DFT-r2SCAN run on monoclinic hafnia, Co_Hf center, total magnetic moment 2 μB for q = +1 and 3 μB for q = 0, metastable configuration at q = 0 (remark: the same atoms are lower as another defect; the spin is unsure; a lower electronic state was found; such energies were too low in their lab check) finished: photon energy of vertical emission on electron capture at charge +1, if radiative = 3.08 eV